Calculated properties

Task: estimate the DFT-PBEsol result for SnSiC2 [P3m1] (on the lattice of PbSiC2).
Answer: elastic constant C13 25.06 GPa, elastic constant C33 328.0 GPa and elastic constant C44 90.25 GPa

Task: estimate the DFT-PBE result for GaBAsSb [R3m].
Answer: elastic constant C13 27.79 GPa, elastic constant C33 175.5 GPa, elastic constant C44 46.90 GPa, Poisson's ratio (Hill average) 0.201, Vickers hardness (empirical estimate) 8.358 GPa and longitudinal speed of sound in a polycrystal 5.205 km/s